r²SCAN+U shifted to the HSE06 gap predicts that orthorhombic FeGaO3 (Pna21) has a refractive index at 589 nm (along a) of 2.19, a refractive index at 589 nm (along b) of 2.14 and a refractive index at 589 nm (along c) of 2.13.
r²SCAN shifted to the HSE06 gap predicts that Na₆Pb₃P₄S₁₆ (R3m) has a refractive index at 589 nm (across c) of 2.45 and a refractive index at 589 nm (along c) of 2.37.